{"formula": "C", "sg": "Fd-3m", "case": "Cr on C's site", "xc": "DD-RSH-CAM", "remark": "this charge state isn't settled", "nearest-neighbour Cr–C distance, charge state 0 [Å]": 1.77, "magnitude of the Cr displacement from its lattice site for defect charge 0 [Å]": 0.03, "nearest-neighbour Cr–C distance, charge state -1 [Å]": 1.77, "magnitude of the Cr displacement from its lattice site for defect charge -1 [Å]": 0.02}
{"formula": "4H-SiC", "case": "Cr_{Si} defect, on the 2b site with 4 C neighbours at a mean 1.89 Å", "xc": "HSE", "nearest-neighbour Cr–C distance, charge state +1 [Å]": 1.89, "magnitude of the Cr displacement from its lattice site for defect charge +1 [Å]": 0.01, "nearest-neighbour Cr–C distance, charge state 0 [Å]": 1.94, "magnitude of the Cr displacement from its lattice site for defect charge 0 [Å]": 0.01, "nearest-neighbour Cr–C distance, charge state -1 [Å]": 1.99, "magnitude of the Cr displacement from its lattice site for defect charge -1 [Å]": 0.02}